Calculated properties

formula; space group; case; method; vibrational energy ħω of Ar in the fixed host (lowest of three modes) [meV]; vibrational energy ħω of Ar in the fixed host (middle of three modes) [meV]; vibrational energy ħω of Ar in the fixed host (highest of three modes) [meV]
cubic iridium (Ir); No. 225; Ar_i center, most stable position, Ar coordination: 4 Ir; DFT-r2SCAN; 52; 52; 52
hexagonal pentatitanium trisilicide (Ti5Si3); No. 193; Ar at a vacancy trap on the Si sublattice, Ar adjacent to 8 Ti; DFT-r2SCAN; 8; 20; 22